Computed values

When AgPd2Sr2 [Immm] is calculated with TM, the density of states N(E) averaged over approximately E_F ± 0.2 eV is 0.345 states/eV per atom.
We ran DFT-HSE06 on SiW6Zn [Pm-3] and found that its density of states N(E) averaged over approximately E_F ± 0.2 eV is 0.314 states/eV per atom.
When Hf2NiAl3 [R-3m] is calculated with DFT-r2SCAN, the density of states N(E) averaged over approximately E_F ± 0.2 eV is 0.726 states/eV per atom, the intraband plasma frequency ω_p (isotropic average) is 3.844 eV, the basal-plane Drude plasma energy ħω_p is 3.611 eV, the Drude plasma frequency for light polarized along c is 4.274 eV, the product of resistivity and electron mean free path, averaged over directions is 13.78 10⁻¹⁶ Ω m² and the ab-plane ρ × λ is 15.86 10⁻¹⁶ Ω m².
When HfNScZr2 [P4/mmm] is calculated with DFT-PBEsol, the density of states N(E) averaged over approximately E_F ± 0.2 eV is 0.928 states/eV per atom, the Hill shear modulus is 74.89 GPa, the isotropic Young's modulus in the Voigt–Reuss–Hill (VRH) scheme is 189.8 GPa, the elastic stiffness c11 is 214.6 GPa, the elastic stiffness c12 is 90.82 GPa and the elastic stiffness c13 is 93.49 GPa.
When Al4Cu [R-3m] is calculated with r2SCAN+SOC, the density of states N(E) averaged over approximately E_F ± 0.2 eV is 0.356 states/eV per atom.
When C2GeSi3 [I-4m2] (biaxial ε_∥ = -3%, (100) plane) is calculated with DFT-r2SCAN, the density of states N(E) averaged over approximately E_F ± 0.2 eV is 0.140 states/eV per atom, the intraband plasma frequency ω_p (isotropic average) is 3.875 eV, the product of resistivity and electron mean free path, averaged over directions is 25.74 10⁻¹⁶ Ω m², the E_strained − E_unstrained is 18.71 meV/atom and the average in-plane normal stress (+ tensile, − compressive) is -8.861 GPa.
We ran DFT-PBEsol on C3Si4Sn3 [R3m] (biaxial ε_∥ = +1%, (0001) plane) (remark: doubtful) and found that its density of states N(E) averaged over approximately E_F ± 0.2 eV is 0.211 states/eV per atom and its E_strained − E_unstrained is 1.713 meV/atom.
We ran DFT (LDA) on MgNi3S4 [P-43m] and found that its density of states N(E) averaged over approximately E_F ± 0.2 eV is 0.783 states/eV per atom.
We ran DFT-PBEsol on BaCd2 [P6/mmm] and found that its density of states N(E) averaged over approximately E_F ± 0.2 eV is 0.749 states/eV per atom, its Hill shear modulus is 11.34 GPa, its isotropic Young's modulus in the Voigt–Reuss–Hill (VRH) scheme is 29.55 GPa, its elastic stiffness c11 is 64.55 GPa, its elastic stiffness c12 is 29.26 GPa and its elastic stiffness c13 is 21.99 GPa.
When AuPtRhZr [Pmmm] is calculated with DFT-r2SCAN, the density of states N(E) averaged over approximately E_F ± 0.2 eV is 0.111 states/eV per atom.
We ran HSE12 on In3NAsSb [P3m1] (+1% uniaxial strain along [1-100], other dimensions held) and found that its density of states N(E) averaged over approximately E_F ± 0.2 eV is 0.133 states/eV per atom.
When HfP2S2Zr [Imm2] is calculated with v2-sregTM, the density of states N(E) averaged over approximately E_F ± 0.2 eV is 0.172 states/eV per atom.
When CGaSc3 [P6_3/mmc] is calculated with SOGGA, the density of states N(E) averaged over approximately E_F ± 0.2 eV is 0.305 states/eV per atom.
When AgBaBiSr [F-43m] (with the lattice vectors of SrCaAgBi) is calculated with DFT (LDA) (remark: doubtful), the density of states N(E) averaged over approximately E_F ± 0.2 eV is 0.087 states/eV per atom.
When MoV5 [P-3m1] (biaxial ε_∥ = -1.2%, (0001) plane) is calculated with DFT-HSE06, the density of states N(E) averaged over approximately E_F ± 0.2 eV is 0.911 states/eV per atom, the E_strained − E_unstrained is 3.295 meV/atom and the average in-plane normal stress (+ tensile, − compressive) is -3.374 GPa.
We ran PBEsol+SOC on Cu8NiPt [P2/m] and found that its density of states N(E) averaged over approximately E_F ± 0.2 eV is 0.409 states/eV per atom.
We ran BEEF-vdW on LiO3Ru [Pmmm] (with the lattice vectors of RuAgO3) and found that its density of states N(E) averaged over approximately E_F ± 0.2 eV is 0.785 states/eV per atom.
When Nb3Ni [Pm-3n] (with the lattice vectors of Nb3Pt) is calculated with DFT (LDA), the density of states N(E) averaged over approximately E_F ± 0.2 eV is 1.206 states/eV per atom and the maximum local spin moment is 0.000 μB.
When RhRu3 [P6_3/mmc] is calculated with DFT-PBEsol (remark: doubtful), the density of states N(E) averaged over approximately E_F ± 0.2 eV is 0.924 states/eV per atom.
When Cu2AuIn2 [P3m1] is calculated with WC, the density of states N(E) averaged over approximately E_F ± 0.2 eV is 0.257 states/eV per atom.
We ran WC on La6LuO2Sc [Fm-3m] ((001)-plane biaxial strain: +1%, cell clamped out of plane) and found that its density of states N(E) averaged over approximately E_F ± 0.2 eV is 0.927 states/eV per atom.
We ran r2SCAN+rVV10 on La5Ag [P4/mmm] (+1% biaxial strain in the (110) plane) and found that its density of states N(E) averaged over approximately E_F ± 0.2 eV is 1.335 states/eV per atom, its E_strained − E_unstrained is 0.971 meV/atom and its average in-plane normal stress (+ tensile, − compressive) is 0.380 GPa.
We ran HISS on B2MoNb [Pmc2_1] and found that its density of states N(E) averaged over approximately E_F ± 0.2 eV is 0.313 states/eV per atom.
When Fe2GdSi2 [I4/mmm] is calculated with PBEsol+SOC, the density of states N(E) averaged over approximately E_F ± 0.2 eV is 0.923 states/eV per atom, the maximum local spin moment is 6.768 μB and the maximum on-site orbital magnetic moment (absolute value) is 0.021 μB.
When Au2Mo [Fd-3m] is calculated with DFT-PBEsol, the density of states N(E) averaged over approximately E_F ± 0.2 eV is 1.065 states/eV per atom and the intraband plasma frequency ω_p (isotropic average) is 4.278 eV.
When InMg3N3 [P4/mmm] is calculated with DFT-r2SCAN, the density of states N(E) averaged over approximately E_F ± 0.2 eV is 0.370 states/eV per atom.
When GeMn2 [P6_3/mmc] ((0001)-plane biaxial strain: +1%, cell clamped out of plane) is calculated with OFR2, the density of states N(E) averaged over approximately E_F ± 0.2 eV is 0.750 states/eV per atom, the spin polarization ratio near the Fermi energy is -10.98 %, the maximum local spin moment is 2.696 μB, the E_strained − E_unstrained is 3.129 meV/atom and the average in-plane normal stress (+ tensile, − compressive) is 4.324 GPa.
We ran DFT-PBEsol on Cu5Sc [F-43m] and found that its density of states N(E) averaged over approximately E_F ± 0.2 eV is 0.598 states/eV per atom, its Hill shear modulus is 50.07 GPa, its isotropic Young's modulus in the Voigt–Reuss–Hill (VRH) scheme is 134.2 GPa, its elastic stiffness c11 is 200.0 GPa, its elastic stiffness c12 is 109.6 GPa and its elastic stiffness c44 is 53.61 GPa.
When NY2 [R-3m] is calculated with r2SCAN+D3(BJ), the density of states N(E) averaged over approximately E_F ± 0.2 eV is 0.885 states/eV per atom.
When CHf3Ta [Pm-3m] is calculated with DFT-r2SCAN, the density of states N(E) averaged over approximately E_F ± 0.2 eV is 0.921 states/eV per atom.
When InLaN4Sc2 [P4/mmm] (with the lattice vectors of YSc2InN4) is calculated with DFT-PBEsol, the density of states N(E) averaged over approximately E_F ± 0.2 eV is 0.241 states/eV per atom.
When Ti2VSi2Ge [Cmmm] is calculated with DFT-HSE06, the density of states N(E) averaged over approximately E_F ± 0.2 eV is 0.399 states/eV per atom.